Calculated properties

HSE12s predicts that a (001) slab of Al2 Au5 Zn2 [C2/m] (15.5 Å film) has a work function of 4.46 eV.
PBE0@PBE gives a substitutional rubidium impurity at the potassium site in rock-salt KH (sublattice concentration 1/16) a computed widest gap near the Fermi level of 5.128 eV and a computed gap between filled and empty levels of 5.128 eV.
r²SCAN+SOC gives lead on the indium site (Pb_{In}) (12-fold site) in Co1 In5 Yb1 [P4/mmm] (1 in 20) (remark: doubtful: the average over energy may be far from the value at the Fermi level itself, and can even change the other way) a density of states within about 0.4 eV of the Fermi level of 1.444 states/eV per atom.
EAM (force field) predicts that a (001) slab of Au1 Co8 [I4/mmm] (3.5 Å film) has a surface energy of 1.97 J/m2.